First-principles data

According to HSE06 on r²SCAN+rVV10 geometries, a free-standing (001) film of 2 cation layers cut from polar orthorhombic (Pca21) ZrO2 (polar axis c, with 2 H2O taken up on each face and 1 × (H⁺ taken off on the positive face and H⁺ added on the negative face) per 27 Å² cell) (remark: not checked against measurements; sensitive to the arrangement of H; the k-mesh can miss a band edge) has a bulk-based EA of the positively polarized surface of 1.47 eV and an electron affinity χ of the negatively poled surface, referenced to the bulk conduction band minimum of 1.08 eV.
According to r²SCAN+rVV10, a freestanding (110)-oriented monoclinic HfO₂ (P21/c) thin film with a thickness of 8 cation layers (38 Å² surface cell, 1 NH₃ added to each of the top and bottom faces) (remark: not checked against measurements; sensitive to the arrangement of H; the k-mesh can miss a band edge) has a χ (bulk CBM, two-surface average) of 0.30 eV.